Calculated properties

monoclinic Sn₇GeO₈ (space group Cm) by PBEsol => calculated bandgap 1.21 eV
orthorhombic Al₃P₂As (space group Imm2) by PBEsol => total (electronic + ionic) dielectric constant 10.9
rhombohedral SiO₂ (space group R32) by PBE => lowest zone-center optical phonon frequency (negative if imaginary) 54.37 cm-1
Mo3Pt (space group Pm-3m) by SCAN => electronic density of states near the Fermi level (within about 0.2 eV) 0.705 states/eV per atom
trigonal AuNiSn₂ (space group P-31m) by PBEsol => atomic volume 19.5 Å³ per atom
monoclinic Pb₂SnSeTe₂ (space group Cm) by PBE (remark: doubtful: it includes the strain energy of another functional's geometry) => E_f -0.40 eV per atom
ZrTaWC3 (space group P-3m1), -2.4% uniaxial strain along [1-100] by AM05 => electronic density of states near the Fermi level (within about 0.4 eV) 0.321 states/eV per atom
monoclinic In₅AlP₂As₄ (space group Cm) by PBEsol (remark: doubtful: it includes the strain energy of another functional's geometry) => E_f -0.23 eV per atom
cubic LaFeO₃ (space group Pm-3m), at 5 GPa by PW91 => electronic density of states near the Fermi level (within about 0.2 eV) 0.504 states/eV per atom, spin polarization ratio near the Fermi energy -64.49 %
Ta2VMn (space group P2/m), +1% biaxial strain in the (001) plane by PBE => calculated bandgap 0.00 eV
monoclinic NbW₃S₇Se (space group Pm), (001) in-plane biaxial strain of -1% by PBE+D3(BJ) => atomic volume 17.6 Å³ per atom
monoclinic RuCo₃Si₈ (space group C2/m), at 1.5 GPa by PBEsol => maximum distance from Co to its first-shell neighbors 2.326 Å, volumetric strain -0.739 %
AgLiSb2F12 (space group R-3m), at 5 GPa by PBEsol => a 5.393 Å, c lattice constant 29.50 Å, density 3.931 g/cm³, avg. NN distance r_NN 1.918 Å
trigonal Mo₃CrN₄ (space group P-3m1), +1.6% [1-100] uniaxial strain, lateral dimensions fixed by PBE => calculated bandgap 0.00 eV
orthorhombic AlB₃N₃P (space group Pmm2) by r2SCAN (remark: doubtful) => orientationally averaged effective hole mass (harmonic average) 0.440 m₀
trigonal TiSnS₄ (space group P-3m1) by vdW-DF => calculated bandgap 0.56 eV